Computed values

HSE06 on r²SCAN geometries gives indium interstitial in amorphous TiO2 (Fermi level at the middle of the band gap) (remark: not checked against measurements; a learned potential made the glass) a most stable charge state of 3 e.
HSE06 on r²SCAN geometries predicts that Zn_i at the core of the undissociated 60° dislocation in silicon (Fd-3m) (Burgers vector 1/2⟨110⟩, line along ⟨110⟩, glide plane (111), core structure: glide set, with a 5/7 ring and its core atoms paired along the line, one defect per 15.4 Å of line) (remark: not checked against measurements) has a ground-state charge of the core-segregated defect with E_F at the middle of the band gap of 0.00 e, a most stable charge state in the bulk with the Fermi level at mid-gap of 1 e, a charge transition level ε(+2/+1) in the bulk, relative to the VBM of 0.34 eV and a charge transition level ε(+1/0) in the bulk, relative to the VBM of 0.74 eV.
PBEsol on r²SCAN geometries gives an extra Mo atom in amorphous SrTiO3 (Fermi level at mid-gap) (remark: not checked against measurements; a learned potential made the glass; this method may prefer other sites) a most stable charge state of 4 e.
PBEsol on r²SCAN geometries gives silver interstitial in amorphous Si2N2O (Fermi level at the middle of the band gap) (remark: not checked against measurements; a learned potential made the glass; the guest binds to a flaw of the glass in some cells; this method may prefer other sites) a most stable charge state of 1 e.
r²SCAN predicts that an extra Y atom in H-free amorphous silicon oxycarbide with 9% C (Fermi level at the middle of the band gap) (remark: not checked against measurements; the glass is a bond-switching model) has a most stable charge state of 1 e.
r²SCAN predicts that rhodium interstitial in amorphous Ga2O3 (Fermi level at the middle of the band gap) (remark: not checked against measurements; a learned potential made the glass) has a most stable charge state of 2 e.
HSE06 on r²SCAN geometries predicts that interstitial Si at the Si core of the Lomer edge dislocation in silicon carbide (F-43m) (Burgers vector 1/2⟨110⟩, line along ⟨110⟩, glide plane (001), core structure: 5/7 ring, one defect per 12.3 Å of line) (remark: not checked against measurements; an electronic state is unsure; the crystal between the cell's cores is strongly sheared) has a ground-state charge of the core-segregated defect with E_F at the middle of the band gap of 1 e, a most stable charge state in the bulk with the Fermi level at mid-gap of 3 e, a (+2/+1) transition level above the bulk valence band maximum for the defect at the dislocation core of 0.75 eV, a (+1/0) transition level above the bulk valence band maximum for the defect at the dislocation core of 1.30 eV, a charge transition level ε(+3/+2) in the bulk, relative to the VBM of 1.75 eV and a charge transition level ε(+2/0) in the bulk, relative to the VBM of 1.85 eV.
HSE06 on r²SCAN geometries predicts that Pb substituting for Ge at the Lomer dislocation in germanium (Fd-3m) (Burgers vector 1/2⟨110⟩, line along ⟨110⟩, glide plane (001), core structure: 5/7 ring, one defect per 16.1 Å of line) (remark: not checked against measurements; an electronic state is unsure; the crystal between the cell's cores is strongly sheared) has a most stable charge state at the dislocation core with the Fermi level 12% of the way up the gap of 0.00 e and an equilibrium charge state q in the bulk for E_F = E_VBM + 12% of E_g of 0.00 e.
HSE06 on r²SCAN geometries gives Te substituting for Sb at the Sb core of a 90° Shockley partial in gallium antimonide (F-43m) (Burgers vector 1/6⟨112⟩, line along ⟨110⟩, glide plane (111), core structure: glide set, with the double-period reconstruction, one defect per 17.3 Å of line) (remark: not checked against measurements; an electronic state is unsure) a ground-state charge of the core-segregated defect with E_F at the middle of the band gap of -1 e and a most stable charge state in the bulk with the Fermi level at mid-gap of 1 e.